Compound & Space group & System & Method & Remark & Surface energy [J/m2] \\
\hline
(101)-oriented TaAl6 surface & I4/mmm & 8.4-Å-thick slab & MACE-MPA-0 (machine-learned potential) & - & 1.20 \\
(110)-oriented Na2LiCoH6 surface & Fm-3m & 9.9-Å-thick slab & r2SCAN & - & 0.69 \\
CsRbCaCl4 & I4mm & (100) surface, 10.6 Å film & PBEsol & - & 0.16 \\
(100)-oriented Hg4ZnSe2Te3 surface & Imm2 & 8.9-Å-thick slab & vdW-DF3-opt1 & doubtful: it includes the strain energy of another functional's geometry & 0.26 \\
(110)-oriented MgY2Sc surface & P4/mmm & 12.4-Å-thick slab & r²SCAN+rVV10 & doubtful: it includes the strain energy of another functional's geometry & 1.14 \\
(110)-oriented Pd4CuIn surface & C2/m & 10.4-Å-thick slab & LDA & doubtful: it includes the strain energy of another functional's geometry & 2.10 \\
(001)-oriented CaPd4P2 surface & P4_2/mnm & 3.7-Å-thick slab & MACE-MPA-0 (machine-learned potential) & - & 1.05 \\
(100)-oriented Ir3CuZn4 surface & I4/mmm & 10.5-Å-thick slab & SG4 & doubtful: it includes the strain energy of another functional's geometry & 1.96 \\